Calculated properties

[r2SCAN ΔSCF on r2SCAN+rVV10 geometries] H-terminated Si(100)-(2×1) (one H per dimer atom), N atom (in a molecule with no bond to the surface; bonded to 2 C and Ta; N-C 1.44 to 1.45 Å, N-Ta 2.04 Å; one of 4 alike) of intact adsorbed Ta(NMe2)5, adsorbed at an areal density of 0.85/nm² (remark: not checked against measurements): shift of the N 1s binding energy relative to N bonded to 2 C and Ta in gaseous Ta(NMe2)5, mean over 4 alike atoms = -0.83 eV, initial-state part of the N 1s shift relative to N bonded to 2 C and Ta in gaseous Ta(NMe2)5, a mean over 4 such atoms = 0.23 eV, final-state effect in the N 1s core-level binding energy shift with respect to N coordinated to 2 C and Ta in gas-phase PDMAT, averaged over 4 such atoms = -1.06 eV
[r2SCAN ΔSCF on r2SCAN+rVV10 geometries] amorphous SiO2 after drying, with 1.4 free OH/nm² and exposed, strained Si centers, N atom (bonded to 2 C and Hf) of intact adsorbed HfCp(NMe2)3, adsorbed at an areal density of 0.69/nm² (remark: not checked against measurements; one small patch, and a learned potential made the glass; the surface is metastable, as it has a lower form; partly dissociated, with a bond stretched by over 18%): N 1s core-level shift (CLS) vs. N bonded to 2 C and Hf in gas-phase CpHf(NMe2)3, averaged over 3 such atoms = 1.42 eV, ground-state (initial-state) contribution to the N 1s binding-energy shift relative to N bonded to 2 C and Hf in gaseous HfCp(NMe2)3, averaged over 3 such atoms = 2.17 eV, screening part of the nitrogen 1s chemical shift, ref. N bound to 2 C and Hf in gaseous (C5H5)Hf(NMe2)3, averaged over 3 such atoms = -0.75 eV